First-principles data

| compound | symmetry | functional | remark | net magnetic moment μ [μB/atom] |
|---|---|---|---|---|
| AuAlSe$_2$ | Ibam | r2SCAN+D4 | - | 0.0 |
| CsKAu | Pnma | r2SCAN | - | 0.0 |
| HfVSb | I4/mmm | r2SCAN | - | 0.0 |
| elpasolite Cs$_2$NaYF$_6$ | - | HSE06 | - | 0.0 |
| TmHg$_6$Tl | P$\bar{6}$m2 | r2SCAN | 4f moments left out | 0.0 |
| LiW$_3$O$_9$ | P4/mmm | r2SCAN | - | 0.0 |
| BaHg$_2$Bi$_2$ | R$\bar{3}$m | r2SCAN+rVV10 | - | 0.0 |
| Ra$_3$GeO | Pnma | r2SCAN+rVV10 | - | 0.0 |
| ordered K$_{1.5}$Na$_{0.5}$S$_2$O$_3$ | P$\bar{3}$m1 | HSE06 | - | 0.0 |
| ZrSb | P6$_3$/mmc | r2SCAN+rVV10 | - | 0.0 |
| LiPdCuAu | P4/nmm | r2SCAN | - | 0.0 |
| BaNiGeN | P4/nmm | r2SCAN | - | 0.0 |
| Lu(SeO$_3$)F | P2$_1$/c | r2SCAN+rVV10 | - | 0.0 |
| SrMgGe$_2$O$_6$ | C2/m | HSE06 | - | 0.0 |
| Li2Mg6Si3 | Immm | r2SCAN | - | 0.0 |
| IOCl | P2$_1$ | r2SCAN+rVV10 | - | 0.0 |